{"compound": "gaseous SiHClBr", "system": "name: bromochlorosilyl radical", "method": "ωB97M-V//ωB97X-D3(BJ)", "hole-orbital RMS radius (vertical ionisation) [Å]": 1.8}
{"compound": "gaseous SiMe2(NC4H8)", "system": "name: dimethyl(pyrrolidino)silicon", "method": "ωB97M-V//ωB97X-D3(BJ)", "hole-orbital RMS radius (vertical ionisation) [Å]": 1.9}
{"compound": "gaseous SiF2(NiPr2)", "system": "name: (diisopropylamido)difluorosilicon", "method": "ωB97M-V//ωB97X-D3(BJ)", "hole-orbital RMS radius (vertical ionisation) [Å]": 1.8}
{"compound": "gaseous BMe(AsH3)", "system": "name: (arsine)(methyl)boron", "method": "ωB97M-V//ωB97X-D3(BJ)", "remark": "a ground state's spin is unsure", "hole-orbital RMS radius (vertical ionisation) [Å]": 1.9}